DFT results

formula, space group, method, formation enthalpy [eV atom⁻¹]
BaMg8Cd7O16, "P-1, triclinic", r2SCANh, -2.09
Hf7SnO16, P1, r2SCAN, -3.54
Ca2LaHg3, "Cmmm, orthorhombic", r2SCAN, -0.61
Ga4SnO8, "C2/m, monoclinic", r2SCAN+rVV10, -2.09
Hf20Ag3Sn12Ge, "P-31m, trigonal", r2SCAN, -0.42
Hf2Ge, P-62m, r2SCAN, -0.67
Ca3ZnFe12Ti16O48, "P1, triclinic", r2SCAN+U, -2.71
Bi2S, "P-3m1, trigonal", r2SCAN+rVV10, -0.21
In16SbAs15, "I-43m, cubic", r2SCAN+rVV10, -0.35
NiSnCl6, "P-31c, trigonal", r2SCAN+U+rVV10, -1.11
FeCo7, "Fm-3m, cubic", r2SCAN+rVV10, -0.01
CuSnPTe, "R3m, rhombohedral", r2SCAN+rVV10, -0.10
YPaTc2, "Fm-3m, cubic", r2SCAN, -0.14
Al2SnO5, C2/c, r2SCAN+rVV10, -2.78
B20 RhSn, -, r2SCAN, -0.46
LiScSi2O6, "C2/c, monoclinic", r2SCAN, -3.17
CaRh, "Pm-3m, cubic", r2SCAN, -0.26
Cd4ZnSe5, "R3m, rhombohedral", r2SCAN, -0.77
Sc4Te5, I4/m, r2SCAN+rVV10, -1.41
YRhO3, "Pnma, orthorhombic", PBEsol, -2.26
Sc2Zn3Si, "Pmc2_1, orthorhombic", r2SCAN, -0.52
InAlN2, "Pna2_1, orthorhombic", r2SCAN, -0.86
BaGa, "R-3m, rhombohedral", vdW-DF-cx, -0.41
Tl2HfTe3, P21/m, r2SCAN, -0.69